GGA-PBE run on GeSiN2O(1 0 0) surface in #4, 9.7 Å film finished: avg. NN distance r_NN = 1.691 Å, film thickness measured between the outermost atomic centers = 8.142 Å, minimum interatomic distance = 1.611 Å
PBE+D3(BJ) run on SbGaSe2Te in #160, 2D slab, 1 layer finished: avg. NN distance r_NN = 2.764 Å, separation of the outermost nuclei along the surface normal = 6.621 Å, unit cell dimension a = 3.928 Å
GGA-PBEsol run on Ta3Ge2Si4, film, in (001) orientation,, about 13 Å thick ({0001} on the underlying hexagonal axes), with Pt for the outermost Si finished: avg. NN distance r_NN = 2.614 Å, separation of the outermost nuclei along the surface normal = 11.41 Å, substituent–host nearest-neighbor distance in the film = 2.700 Å
GGA-PBEsol run on orthorhombic perovskite SrRuO3(1 0 0) surface, 5.5 Å film finished: avg. NN distance r_NN = 2.020 Å, film thickness measured between the outermost atomic centers = 4.995 Å, minimum interatomic distance = 1.858 Å
GGA-PBEsol run on MnCo2(0001) surface in #164, 11.9 Å film (remark: doubtful) finished: avg. NN distance r_NN = 2.374 Å, film thickness measured between the outermost atomic centers = 9.754 Å, minimum interatomic distance = 2.357 Å
GGA-PBE run on B3 AlP(1 1 0) surface, 3.9 Å film finished: avg. NN distance r_NN = 2.300 Å, film thickness measured between the outermost atomic centers = 2.300 Å, minimum interatomic distance = 2.300 Å
GGA-PBE run on nickeline (NiAs) in P63/mmc, (11-20) surface, 7.3 Å film finished: avg. NN distance r_NN = 2.357 Å, film thickness measured between the outermost atomic centers = 5.586 Å, minimum interatomic distance = 2.313 Å
GGA-PBEsol run on TiVS2(0 1 0) surface in #26, 11.6 Å film finished: avg. NN distance r_NN = 2.320 Å, film thickness measured between the outermost atomic centers = 10.48 Å, minimum interatomic distance = 2.262 Å